Simulation summary

wurtzite GaN (space group P63mc), Ni on Ga's site, charge -1, spin 1, about C1 symmetry, nucleus: N with 3 Ga at 1.90 to 1.92 Å and 1 Ni at 2.01 Å, 2.01 Å from the atom with the most spin, the lower in isotropic coupling's size of 2 such; HSE06; ¹⁴N HFC principal value A_ii (lowest in magnitude): 4.29 MHz; principal component of A(¹⁴N) with the second-largest magnitude: 4.89 MHz; principal ¹⁴N hyperfine coupling constant of largest magnitude: 9.00 MHz; core-polarization correction to the ¹⁴N Fermi-contact hyperfine coupling: -1.25 MHz
Mo_Ta in a-Ir45Ta55, averaged over sites; PBEsol on r2SCAN geometries (remark: the same calculation in r2SCAN missed its lab check; a learned potential made the glass; only 2 sites gave a value; sites were chosen for an easy hop of the host's atom); ΔE_a vs Ta self-diffusion, vacancy hop (barrier difference − binding): 0.89 eV
gaseous RhMe2, name: dimethylrhodium; ωB97M-V//ωB97X-D3(BJ); Rh 4d AO contribution to the ionized MO (vertical ionization): 96 %; root-mean-square orbital radius r_rms of the electron removed by vertical ionization: 1.1 Å
the aqueous conversion of [Hf(C3H2O4)2(H2O)3] (capped trigonal prismatic, singlet, ligand bound by 4 carboxyl O) to [Hf(C3H2O4)2(H2O)4] (square antiprismatic, singlet, ligand bound by 4 carboxyl O), balanced by liquid water; ligand, in any protonation state: malonate; ωB97M-V/SMD//B3LYP-D4 with 12 explicit outer waters and a learned potential's vibrations (remark: not checked against measurements; unsure by about 10 kJ/mol); ΔG⦵ at 25 °C: 22.0 kJ/mol
the reaction Si2H6* → SiH3SiH2* + H* on Mo(110) precovered with 8.9 Cl per nm², 1.12 nm² cell; harmonic transition-state theory on RPBE//rev-vdW-DF2 (remark: the layer rearranges into a higher form than its reference, and a lower one may exist; the barrier may be far too high, as the top wasn't joined to the reactant; getting through the layer probably has a higher barrier; no saddle, as the path falls straight to the products); log10 of the unblocked reaction probability per gas-surface encounter at 300 °C (no blocking by the layer): -19.8
the intermediate in the aqueous cleavage of the Si-C bond of SiF3-CH2SiH3 (a cluster model of SiC or SiCO) by HF, 3 further explicit waters, etchant at 1 mol/L, associative path; at this point: adduct; ωB97M-V/SMD//B3LYP-D4; WBI of the Si–C bond to the leaving group: 0.76; intrinsic atomic orbital partial charge on the central silicon atom: 1.96 e; intrinsic atomic orbital (IAO) charge of the departing carbon: -1.14 e
initially bare AlN(10-10), after adsorbing 9.7 HBr per nm², 0.93 nm² cell; r2SCAN+rVV10 (remark: a rebuilt layer, which a real surface needn't reach); mean net atomic charge (Bader) before modification, surface N that gains 1 added H neighbors: -2.45 e; Q_Bader (mean, after modification) of surface N bonded to 1 added H: -2.08 e; initial mean bond distance to back-bonded Al neighbours, intact bonds, for surface N that takes up 1 added H: 1.829 Å; mean d(N–Al) of intact back bonds, post-modification, surface N with 1 added H: 1.875 Å
InMe3 adsorbed on Ru(0001), with a quarter layer of O in hcp hollows (2×2), non-dissociative adsorption, θ = 0.99 nm⁻²; r2SCAN+rVV10 (remark: at best metastable, as a reacted form is lower in r2SCAN+rVV10); E_def,surf: 0.03 eV; deformation energy of the adsorbate: 0.23 eV; adsorbate-surface interaction energy E_int at the adsorbed geometry: -1.69 eV; nonlocal correlation contribution to the adsorption energy (dispersion): -0.68 eV
platinum (110) surface, bare before adsorption, with 9.2 × 10¹⁴ Cl atoms/cm² adsorbed, 0.87 nm² supercell; r2SCAN+rVV10 (remark: its electronic state is in doubt; r2SCAN+rVV10's magnetism here may be an artefact; this method missed its lab check on level shifts); Φ: 6.70 eV; work function change upon surface modification: 1.36 eV
an isolated pair of neutral Ne and Sb atoms, lowest electronic state found, relative to the separate atoms; scalar-relativistic CCSD(T) (remark: not checked against measurements); interaction potential at an internuclear distance of 0.5 Å: 1002.6 eV; interaction potential at an internuclear distance of 0.6 Å: 570.8 eV; interaction potential at an internuclear distance of 0.7 Å: 348.4 eV; interaction potential at an internuclear distance of 0.8 Å: 223.9 eV; interaction potential at an internuclear distance of 0.9 Å: 144.1 eV; interaction potential at an internuclear distance of 1 Å: 90.35 eV
reaction MoH2Cp2* → MoHCp2* + H* on Mo/N-terminated β-Mo2N(001); harmonic transition-state theory on optB88-vdW//rev-vdW-DF2 (remark: the same calculation in rev-vdW-DF2 missed its lab check on barriers; it probably has a faster way to split); log10 k_fwd (s⁻¹) at 200 °C: 8.9; log10 k_fwd (s⁻¹) at 300 °C: 9.7; log10 k_fwd (s⁻¹) at 400 °C: 10.3; log10 k_b (s⁻¹ per site, unit coverages) at 300 °C: 10.9; log10 of the reactive sticking coefficient at 300 °C: 0.0
polar o-Hf0.5Zr0.5O2 with 6.25% of the cations replaced by Y and 1.56% of the O sites left vacant as compensation, film orientation (001), -1% biaxial strain, Hf15Zr15Y2O63 simulation cell, one quasi-random structure; r2SCAN+rVV10; effective number of nearest neighbors of Y: 6.4; average bond length of Y: 2.248 Å; effective number of nearest neighbors of Hf: 6.7; average bond length of Hf: 2.124 Å; effective number of nearest neighbors of Zr: 6.6; average bond length of Zr: 2.134 Å